Neutral platinum on the zirconium site in Zr$_{2}$PtPdGa$_{2}$ (space group P$\bar{6}$m2, No. 187) (36-site supercell) was studied in HSE06, where its density of states within about 0.4 eV of the Fermi level equals 0.458 states/eV per atom.
Within AM05, ScMnAl (space group Imma, No. 74) is found to have a density of states within about 0.4 eV of the Fermi level of 1.088 states/eV per atom.
Pt2Cu (space group I41/amd) was studied in PBEsol, where its lattice constant a equals 5.121 Å, its lattice constant c equals 7.273 Å, its density equals 15.80 g/cm³, its mean distance to the nearest neighbour equals 2.708 Å and its mean distance from Cu to its 16 nearest neighbours equals 3.040 Å.
ordered NaCdAs$_{0.5}$P$_{0.5}$ (space group P$\bar{4}$m2, No. 115) was studied in r²SCAN, where its shear modulus (Hill average) equals 28.34 GPa, its Young's modulus (Hill average) equals 71.09 GPa, its energy of mixing from NaCdAs and NaCdP in the F-43m structure equals 2.833 meV/atom, its Poisson's ratio (Hill average) equals 0.254, its longitudinal speed of sound in a polycrystal equals 4.307 km/s and its transverse speed of sound in a polycrystal equals 2.472 km/s.
Within r²SCAN, Cr$_{2}$MnZnF$_{8}$ (100) (space group C2/m, No. 12) (10.2 Å thin film) (remark: not the ground state; doubtful) is found to have a work function of 3.10 eV.
Au$_{3}$Ag$_{2}$Zn$_{2}$ (space group C2/m, No. 12) was studied in PBEsol, where its density of states within about 0.4 eV of the Fermi level equals 0.252 states/eV per atom.
A (010) film of Pt5In (about 12 Å thick, with Ni for the outermost Pt) was studied in PBEsol, where its magnetic moment equals 0.24 μB per atom.
Within MS0, Ti3FeAl3Si2 (space group P-62m) (remark: doubtful: it includes the strain energy of another functional's geometry) is found to have a formation energy of -0.45 eV per atom.
Y$_{4}$PtIn$_{3}$ (space group P4/mmm, No. 123) was studied in r²SCAN, where its formation energy equals -0.80 eV per atom.
Within r²SCAN, the (110) surface of AuNiSb (space group F-43m) (8.5 Å film) is found to have a theoretical band gap of 0.00 eV.
In the lab, undoped AgAlO2 (β, cristobalite type) shows a band gap of 2.95 eV. Within HSE06, arsenic incorporated on the aluminum sublattice in 2H delafossite silver aluminum oxide (dopant: As, 25%) is found to have a theoretical widest gap near the Fermi level of 1.706 eV and a theoretical gap between filled and empty levels of 1.706 eV.
Sc$_{4}$Ag$_{2}$ZnGa (11$\bar{2}$0) (space group R$\bar{3}$m, No. 166) (4.7 Å thin film) was studied in r²SCAN, where its surface energy equals 1.33 J/m².